Computed values

crystal, system, method, remark, result
amorphous ternary oxide containing indium and zinc in a mole ratio of 5 to 1, "In atom (bonded to 6 O; 3.92 Å from the defect) at an O vacancy holding one H (charge +1; as H on metal; the missing O was bonded to 2 In and 2 Zn; nearest metals Zn at 1.9 Å, In at 2.2 Å, In at 2.3 Å, Zn at 2.7 Å and In at 3.8 Å)", HSE06 on r2SCAN geometries, "such values missed their lab check, which had only other elements; a learned potential made the glass", C_Q(¹¹⁵In) 167 MHz
amorphous In-Ga-Zn oxide (In:Ga:Zn = 3:1:1), "In atom (bonded to 6 O; 3.76 Å from the defect) at interstitial H (charge -1; as H on metal; nearest metals In at 1.7 Å, Ga at 2.4 Å, Ga at 2.9 Å, In at 2.9 Å and In at 3.2 Å)", HSE06 on r2SCAN geometries, "such values missed their lab check, which had only other elements; a learned potential made the glass; usually not the lowest form at this charge", C_Q(¹¹⁵In) 172 MHz
a-InGaZnO (In:Ga:Zn = 3:2:1), "In atom (bonded to 6 O; 3.35 Å from the defect) at interstitial H (charge +1; as a hydroxyl; nearest metals Zn at 2.4 Å, Ga at 2.5 Å, Zn at 2.5 Å, In at 2.9 Å and In at 3.1 Å)", LAK on r2SCAN geometries, "such values missed their lab check, which had only other elements; a learned potential made the glass", C_Q(¹¹⁵In) 116 MHz
amorphous ternary oxide containing indium and zinc in a mole ratio of 2 to 1, "In atom (bonded to 6 O at 2.17 to 2.29 Å), pristine structure from quench run 3", DFT (r2SCAN), "such values missed their lab check, which had only other elements; a learned potential made the glass", C_Q(¹¹⁵In) 136 MHz; asymmetry parameter of the nuclear quadrupole interaction 0.53
amorphous ternary oxide containing indium and gallium in a mole ratio of 2 to 1, "In atom (bonded to 6 O at 2.12 to 2.34 Å), pristine structure from quench run 8", DFT (r2SCAN), "such values missed their lab check, which had only other elements; a learned potential made the glass", C_Q(¹¹⁵In) -218 MHz; asymmetry parameter of the nuclear quadrupole interaction 0.31
amorphous In2O3, "In atom (bonded to 5 O and 1 H; to 5 O without the defect; 1.98 Å from the defect) at interstitial H (charge -1; as H on metal; nearest metals In at 1.9 Å, In at 2.0 Å, In at 2.8 Å, In at 3.3 Å and In at 3.6 Å)", HSE06 on r2SCAN geometries, "such values missed their lab check, which had only other elements; a learned potential made the glass; usually not the lowest form at this charge", C_Q(¹¹⁵In) -143 MHz
amorphous ternary oxide containing indium and gallium in a mole ratio of 1 to 1, "In atom (bonded to 5 O; 2.76 Å from the defect) at interstitial H (charge -1; as a hydroxyl; nearest metals In at 2.5 Å, In at 2.5 Å, In at 2.6 Å, In at 2.8 Å and Ga at 3.0 Å)", HSE06 on r2SCAN geometries, "such values missed their lab check, which had only other elements; a learned potential made the glass; metals trap two of the electrons, and in HSE06 such forms are almost never as stable as charge +1; includes a lasting rearrangement of the glass; the sign means little, as η is near 1", C_Q(¹¹⁵In) -161 MHz
amorphous ternary oxide containing indium and zinc in a mole ratio of 1 to 1, "In atom (bonded to 5 O; 3.83 Å from the defect) at an O vacancy holding one H (charge +1; as H on metal; the missing O was bonded to 1 In and 2 Zn; nearest metals Zn at 1.8 Å, Zn at 1.9 Å, In at 2.4 Å, In at 3.4 Å and Zn at 3.5 Å)", HSE06 on r2SCAN geometries, "such values missed their lab check, which had only other elements; a learned potential made the glass", C_Q(¹¹⁵In) 183 MHz
amorphous In-Ga-Zn oxide (In:Ga:Zn = 5:1:3), "In atom (with a share of the trapped electrons; neighbours O at 2.10, 2.24, 2.25 and 2.33 Å; nearest metal Zn at 2.58 Å; 2.61 Å from the defect) at interstitial H (charge -1; as a hydroxyl; nearest metals In at 2.5 Å, In at 2.6 Å, In at 2.6 Å, Ga at 2.7 Å and Zn at 3.0 Å)", HSE06 on r2SCAN geometries, "such values missed their lab check, which had only other elements; a learned potential made the glass; it may ionize in a larger cell; metals trap two of the electrons, and in HSE06 such forms are almost never as stable as charge +1", C_Q(¹¹⁵In) 232 MHz; asymmetry parameter of the nuclear quadrupole interaction 0.71
a-InGaZnO (In:Ga:Zn = 10:1:1), "In atom (bonded to 5 O and 1 H; to 5 O without the defect; 2.31 Å from the defect) at an O vacancy holding two H (charge 0; as two H on metals; the missing O was bonded to 2 In and 1 Ga; nearest metals In at 1.8 Å, In at 2.1 Å, Ga at 2.9 Å, In at 3.2 Å and In at 3.5 Å)", DFT (r2SCAN), "such values missed their lab check, which had only other elements; a learned potential made the glass", C_Q(¹¹⁵In) -188 MHz; asymmetry parameter of the nuclear quadrupole interaction 0.47
amorphous In-Ga-Zn oxide (In:Ga:Zn = 2:3:1), "In atom (bonded to 6 O; 3.84 Å from the defect) at an O vacancy with one H 2.9 Å away (charge -1; as H on metal; the missing O was bonded to 2 In and 2 Ga; the metals nearest to the vacant site are Zn at 0.9 Å, In at 2.2 Å, In at 2.4 Å, Ga at 2.6 Å and Zn at 3.4 Å)", LAK on r2SCAN geometries, "such values missed their lab check, which had only other elements; a learned potential made the glass; metals trap two of the electrons, and in HSE06 such forms are almost never as stable as charge +1", C_Q(¹¹⁵In) -257 MHz
amorphous ternary oxide containing indium and gallium in a mole ratio of 1 to 2, "In atom (with a share of the trapped electrons; neighbours O at 2.19, 2.19, 2.27, 2.36 and 2.40 Å; nearest metal Ga at 2.74 Å; 2.23 Å from the defect) at an O vacancy holding one H (charge -1; as H on metal; the missing O was bonded to 1 In and 2 Ga; nearest metals Ga at 1.7 Å, Ga at 1.9 Å, In at 2.2 Å, In at 3.2 Å and Ga at 3.5 Å)", LAK on r2SCAN geometries, "such values missed their lab check, which had only other elements; a learned potential made the glass; the structure isn't a minimum in HSE06; metals trap two of the electrons, and in HSE06 such forms are almost never as stable as charge +1", C_Q(¹¹⁵In) -136 MHz; asymmetry parameter of the nuclear quadrupole interaction 0.54